Calculated properties

- Li2InGaTe4 in I-42m: r²SCAN mass per unit volume 4.700 g/cc, mean NN distance 2.686 Å, lattice constant a 6.194 Å, lattice constant c 13.05 Å, mean Li-site bond distance (CN = 4) 2.734 Å
- Fr3CsBrCl3 in Amm2: HSE06 mass per unit volume 4.354 g/cc, mean NN distance 3.573 Å, lattice constant a 5.101 Å, cell length b 14.46 Å, lattice constant c 10.22 Å, mean Cs-site bond distance (CN = 6) 3.586 Å
- AlRhH6 in R-3m: r²SCAN mass per unit volume 4.220 g/cc, mean NN distance 1.695 Å, lattice constant a 4.025 Å, lattice constant c 11.44 Å, mean Al-site bond distance (CN = 12) 2.216 Å
- Cr2Fe in Cmcm: PBEsol mass per unit volume 8.046 g/cc, mean NN distance 2.392 Å, lattice constant a 3.965 Å, cell length b 11.67 Å, lattice constant c 2.851 Å, shortest Fe nearest-neighbor distance 2.417 Å
- Na2Li2HfS2O2 in C2/m: HSE06 mass per unit volume 4.162 g/cc, mean NN distance 2.183 Å, lattice constant a 11.92 Å, cell length b 3.365 Å, lattice constant c 8.280 Å, angle β between the conventional lattice vectors a and c 126.5 °
- C24H15BiF6O8S8 in P-1: rVV10 mass per unit volume 2.380 g/cc, mean NN distance 1.366 Å, lattice constant a 7.259 Å, cell length b 10.47 Å, lattice constant c 10.47 Å, mean Bi-site bond distance (CN = 6) 2.298 Å
- Mg4Au3Al in R-3m: r²SCAN mass per unit volume 8.387 g/cc, mean NN distance 2.770 Å, lattice constant a 4.629 Å, lattice constant c 22.89 Å, mean Al-site bond distance (CN = 14) 3.011 Å
- HfMn2AsP in P4/nmm: r²SCAN (remark: doubtful: the cells may be in different spin or electronic states, so their differences needn't come from the stated change) mass per unit volume 9.068 g/cc, mean NN distance 2.419 Å, lattice constant a 3.792 Å, lattice constant c 10.04 Å
- In4AlAsSb4 in R3m: r²SCAN mass per unit volume 5.330 g/cc, mean NN distance 2.745 Å, lattice constant a 4.516 Å, lattice constant c 55.48 Å, mean As-site bond distance (CN = 4) 2.676 Å
- RhNiPd4 in Amm2: r²SCAN mass per unit volume 11.31 g/cc, mean NN distance 2.673 Å, lattice constant a 4.486 Å, cell length b 2.734 Å, lattice constant c 14.06 Å, mean Rh-site bond distance (CN = 12) 2.745 Å
- Cs2SiF2Br2Cl2 in Fmmm: HSE06 mass per unit volume 3.294 g/cc, mean NN distance 2.401 Å, lattice constant c 10.79 Å
- BaPtSn in P213: r²SCAN mass per unit volume 8.204 g/cc, mean NN distance 2.828 Å, lattice constant a 7.148 Å, mean Sn-site bond distance (CN = 3) 2.593 Å
- LuSe2 in C2/m: r²SCAN mass per unit volume 6.854 g/cc, mean NN distance 2.651 Å, lattice constant a 14.59 Å, cell length b 4.057 Å, lattice constant c 5.535 Å, angle β between the conventional lattice vectors a and c 99.91 °
- Cr3Si in Fm-3m: r²SCAN (remark: doubtful) mass per unit volume 6.336 g/cc, mean NN distance 2.502 Å, lattice constant a 5.779 Å, mean Cr-site bond distance (CN = 8) 2.502 Å [measured: Cr3Si (Pm-3n): density 6.429 g/cm³ (X-ray)]
- MnBeSeTe in P3m1: HSE06 mass per unit volume 4.635 g/cc, mean NN distance 2.428 Å, lattice constant a 4.036 Å, lattice constant c 20.61 Å, mean Mn-site bond distance (CN = 4) 2.627 Å
- GaNbF8 in Cmmm: HSE06+D3 mass per unit volume 4.030 g/cc, mean NN distance 1.842 Å, lattice constant a 5.700 Å, lattice constant c 5.641 Å, mean Ga-site bond distance (CN = 6) 1.967 Å
- Mg4SiGeO8 in F-43m, +0.75% (001) biaxial strain: HSE06 mass per unit volume 3.957 g/cc, mean NN distance 1.811 Å, shortest Si–neighbor distance in the first coordination shell 1.674 Å, longest center-to-vertex distance in the Si coordination polyhedron 1.674 Å, strain component in the direction normal to (001) -0.556 %
- CsAsCl6 in F-43m: HSE06 mass per unit volume 2.389 g/cc, mean NN distance 2.440 Å, lattice constant a 10.54 Å, mean As-site bond distance (CN = 6) 2.254 Å
- InGaB4 in Immm: r²SCAN mass per unit volume 5.929 g/cc, mean NN distance 2.062 Å, lattice constant a 3.109 Å, cell length b 5.387 Å, lattice constant c 7.619 Å, mean In-site bond distance (CN = 12) 2.622 Å
- Ru4NbC3N2 in R-3m: r²SCAN mass per unit volume 8.966 g/cc, mean NN distance 2.084 Å, lattice constant a 3.163 Å, lattice constant c 35.99 Å, mean Ru-site bond distance (CN = 6) 2.172 Å
- Cd2SnSSe2 in P-3m1: r²SCAN mass per unit volume 6.279 g/cc, mean NN distance 2.836 Å, lattice constant a 4.053 Å, lattice constant c 9.917 Å, mean Cd-site bond distance (CN = 6) 2.816 Å
- La3Ag2NiSn3 in P-62m: r²SCAN mass per unit volume 7.772 g/cc, mean NN distance 2.954 Å, lattice constant a 7.841 Å, lattice constant c 4.202 Å, mean Ag-site bond distance (CN = 9) 3.157 Å
- C10H8As3O6Ta in C2: r²SCAN+D3(BJ) mass per unit volume 2.793 g/cc, mean NN distance 1.298 Å, lattice constant a 10.05 Å, cell length b 14.65 Å, lattice constant c 6.529 Å, angle β between the conventional lattice vectors a and c 128.9 °
- C18H19F2FeN6O3S2 in Cc: rVV10 mass per unit volume 1.674 g/cc, mean NN distance 1.199 Å, angle β between the conventional lattice vectors a and c 91.58 °, average F-site bond length (first coordination sphere) 1.379 Å
- AlB3Sb4 in R3m: r²SCAN mass per unit volume 5.464 g/cc, mean NN distance 2.323 Å, lattice constant a 3.853 Å, lattice constant c 38.74 Å, average Sb-site bond length (first coordination sphere) 2.327 Å
- Mn5In2Al in I4/mmm: PBEsol mass per unit volume 7.983 g/cc, mean NN distance 2.577 Å, lattice constant a 3.954 Å, lattice constant c 14.14 Å, mean In-site bond distance (CN = 8) 2.799 Å
- Nb2IrGe2 in P4/mbm: r²SCAN mass per unit volume 10.76 g/cc, mean NN distance 2.537 Å, lattice constant a 6.239 Å, lattice constant c 4.149 Å, mean Nb-site bond distance (CN = 15) 3.015 Å
- LaMg2Si2 in P-3m1: r²SCAN mass per unit volume 3.277 g/cc, mean NN distance 2.796 Å, lattice constant a 4.449 Å, lattice constant c 7.202 Å, mean Mg-site bond distance (CN = 4) 2.728 Å
- Ni3SbI3 in Pm: r²SCAN mass per unit volume 6.316 g/cc, mean NN distance 2.454 Å, lattice constant a 6.497 Å, cell length b 4.034 Å, lattice constant c 6.861 Å, angle β between the conventional lattice vectors a and c 97.21 °
- Hf4Ir3Au in Pm: r²SCAN mass per unit volume 16.84 g/cc, mean NN distance 2.719 Å, lattice constant a 5.449 Å, cell length b 4.391 Å, lattice constant c 6.495 Å, angle β between the conventional lattice vectors a and c 109.3 °
- Zn4CdS4Te in I4/m: r²SCAN mass per unit volume 5.595 g/cc, mean NN distance 2.482 Å, lattice constant a 8.267 Å, lattice constant c 5.469 Å, mean Zn-site bond distance (CN = 6) 2.637 Å
- ZrTa5C4 in P3m1: r²SCAN mass per unit volume 12.73 g/cc, mean NN distance 2.186 Å, lattice constant a 3.171 Å, lattice constant c 15.63 Å, average Ta-site bond length (first coordination sphere) 2.210 Å